We ran ωB97M-V//r2SCAN+rVV10 on the etch step (*Ge)SiF3 + F2(g) → *GeF + SiF4(g) (F2 breaking the last Si-Ge back bond; once the site has reacted with 2 F2; Ge in place of three of the site's Si neighbours) on Si(100)-(2×1) passivated with one F per dimer atom (two per dimer) (1.18 nm² surface cell) (remark: not checked against measurements) and found that its initial-state adsorption energy E_ads (negative values indicate binding) is -0.09 eV and its reaction energy from the separated reactants to the separated products is -6.80 eV.